Formula & Space group & Case & Method & Heat-carrier mean free path (median) [nm] & Median heat-carrier speed [km s⁻¹] & Median τ of heat-carrying phonons [ps] \\
\hline
tetragonal K2CaMgSb2 & P-4m2, tetragonal & T = 600 K & r2SCAN+rVV10 & 11 & 2.0 & 5.2 \\
rhombohedral Y2CBr2 & R-3m, rhombohedral & T = 300 K & r2SCAN+rVV10 & 38 & 2.6 & 12 \\
monoclinic Mg2CoTa2O8 & C2/c, monoclinic & T = 300 K & r2SCAN+U & 37 & 2.7 & 13 \\
orthorhombic CsCeCuS3 & Cmcm, orthorhombic & T = 600 K & r2SCAN+rVV10 & 7.2 & 1.8 & 4.9 \\
orthorhombic RbPd2F5 & Imma, orthorhombic & T = 300 K & DFT-r2SCAN & 2.0 & 1.6 & 1.4 \\
trigonal MgNi2O3 & P-3m1, trigonal & T = 300 K & r2SCAN+U & 53 & 4.1 & 12 \\
cubic AlCr5S8 & F-43m, cubic & T = 300 K & DFT-r2SCAN & 170 & 3.3 & 42 \\
monoclinic Ag3GeP7 & P21/m, monoclinic & T = 600 K & DFT-r2SCAN & 24 & 2.5 & 9.7 \\
cubic ZrOS & P213, cubic & T = 600 K & DFT-r2SCAN & 15 & 3.0 & 5.1 \\
triclinic Ca4TiN4 & P-1, triclinic & T = 600 K & DFT-r2SCAN & 10 & 3.8 & 2.7 \\
orthorhombic FeSi2 & Cmce, orthorhombic & T = 600 K & DFT-r2SCAN & 22 & 4.7 & 4.4 \\
Sr2LuNbO6 double perovskite & - & T = 600 K & DFT-r2SCAN & 8.7 & 2.8 & 2.9 \\
monoclinic Ba2PrRuO6 & C2/m, monoclinic & T = 300 K & DFT-r2SCAN & 2.6 & 2.1 & 1.5 \\
orthorhombic LaYbO3 & Pnma, orthorhombic & T = 300 K & DFT-r2SCAN & 46 & 2.7 & 15 \\
monoclinic NiGa2TeO6 & C2/c, monoclinic & T = 600 K & r2SCAN+U & 23 & 2.8 & 7.1 \\
rhombohedral CsHf2(PO4)3 & R-3c, rhombohedral & T = 300 K & DFT-r2SCAN & 16 & 2.6 & 6.2 \\